DFT results

K2InBiBr6 (R3), Ti substituting for Bi, 1 in 4 by r²SCAN (remark: doubtful) → calculated energy gap between occupied and unoccupied states 0.764 eV